Calculated properties

Task: estimate the HSE06 ΔSCF on r2SCAN+rVV10 geometries result for a surface Zn atom (bonded to 3 O, and to O of the adsorbate; 1.4 Å below the adsorbate-free surface's top heavy atom; one of 2 alike) beside intact adsorbed Mo(CO)6 on hydroxylated wurtzite ZnO(0001), with 5.6 bridging OH per nm² (coverage 0.92 per nm²) (remark: its lab check passed, but had no case like this; the slab has an unscreened polarization field; the slab's own field lowers the top's lines by roughly 0.2 eV against the substrate's; its calibration, in a metal, may not carry over; a bond of the surface opens).
Answer: core-level Zn 2p3/2 binding energy (from the vacuum level of the adsorbate-free surface, calibrated to one measured line) 1024.29 eV

Q: What does r2SCAN ΔSCF give for an O atom (of a hydroxyl; neighbours In at 2.19 Å (which has 5 O), In at 2.28 Å (6 O), In at 2.32 Å (5 O); H at 0.978 Å; 0.98 Å from the defect) at interstitial H (charge -1; as a hydroxyl; nearest metals In at 2.4 Å, In at 2.7 Å, In at 2.7 Å, In at 3.3 Å and In at 3.4 Å) in amorphous In-Zn oxide (In:Zn = 2:1) (remark: a learned potential made the glass; it may ionize in a larger cell; metals trap two of the electrons, and in HSE06 such forms are almost never as stable as charge +1; without the cell's charged background, about 0.2 eV higher per unit of positive charge)?
A: The core-level O 1s binding-energy shift (relative to its element's mean in the defect-free film) is 1.70 eV.

Q: What does DFT-PBEsol give for the band of the Hf-O stretch of O bonded to Hf and Si (mixed with the Hf-O stretch of OH bonded to Hf; one mode per cell) at the reacting site after the step Hf-O-H* + SiH(NMe2)3 → Hf-O-SiH(NMe2)2* + HNMe2 (earlier: HfCl4 binds at O-H and loses Cl as HCl, then H2O replaces the grafted group's Cl with OH, releasing HCl (three times)) on α-cristobalite SiO2(101) with a single-silanol density of 4.9 nm⁻² (1.6 nm² cell) (remark: the product may have lower forms)?
A: The mean length of the stretching bonds is 2.067 Å.

Task: estimate the binary-encounter-Bethe (BEB) theory on Hartree-Fock orbitals with an ωB97M-V threshold result for gaseous IrHF (name: fluorohydridoiridium) (remark: not checked against measurements; a ground state's spin is unsure).
Answer: total electron-impact ionization cross section at 10 eV 0.0399 Å², total electron-impact ionization cross section at 12 eV 0.301 Å² and total electron-impact ionization cross section at 15 eV 1.11 Å²

Task: estimate the binary-encounter-Bethe (BEB) theory on G0W0 levels//ωB97X-D3(BJ) result for gaseous AlMe2(PH3) (name: dimethyl(phosphine)aluminium) (remark: this method missed its lab check).
Answer: peak total electron-impact ionization cross section 16.1 Å²

Q: What does HSE06 ΔSCF give for an O atom (bonded to 1 Si at 1.64 Å and 2 Hf at 2.30 to 2.31 Å; 3.3 Å from the defect's centre; 0.9 Å into the amorphous HfO2 from the interface) at interstitial H (charge +1; 0.9 Å into the amorphous SiO2 from the interface) in a stack of amorphous HfO2 on amorphous SiO2 (remark: atoms' shifts narrowly missed their lab check; one small model of the interface)?
A: The core-level O 1s binding-energy shift (relative to the mean line inside the amorphous HfO2 without the defect) is 1.01 eV.

Q: What does r2SCAN + T-matrix give for Sb on the In site in cubic indium arsenide (space group F-43m) (charge +2) (remark: not checked against measurements; the defect's scattering is probably a little low; a charged defect's resonance can depend on the cell's size; the host's gap nearly or wholly closes in this functional)?
A: The lowest resonant phonon-scattering frequency (sharp or broad, from the scattering phase shifts) is 2.3 THz.

Q: What does r2SCAN+rVV10 give for an S vacancy with added 2 H near the interface of amorphous SiO2 on monolayer MoS2 (1.5 Å into the monolayer MoS2 from interface 1) (remark: one site in one model; not checked against measurements)?
A: The binding energy (positive if bound) relative to 2 free H atoms (charge 0 before and after) is 4.94 eV, the binding energy (positive if bound) relative to 2 free H atoms (Fermi level at the VBM of monolayer MoS2) is 5.67 eV and the binding energy (positive if bound) relative to 2 free H atoms (Fermi level at mid-gap of monolayer MoS2) is 4.94 eV.